Simulation summary

| Crystal | Space group | Theory | Theoretical energy band gap [eV] |
|---|---|---|---|
| Ba4 F24 Ga1 K3 Li4 Zn4 | R3m, rhombohedral | HSE06 | 6.54 |
| Li2HgGeO4 | Pmn21 | DD-RSH-CAM with spin-orbit coupling | 4.18 |
| Li4 S5 Zn3 | I-4m2, tetragonal | HSE06 | 3.44 |
| Li2CaO2 | P-3m1 | an optimally tuned hybrid | 7.80 |
| BaCaAu4O8 | I-4 | HSE06 | 3.20 |
| B2 Mo1 O4 | I-42d, tetragonal | r²SCAN+U | 3.71 |
| Al2 As2 Ca1 | P63/mmc, hexagonal | HSE06 | 0.79 |
| Al6 As4 Mg1 Se4 | I-42m, tetragonal | HSE06 | 2.53 |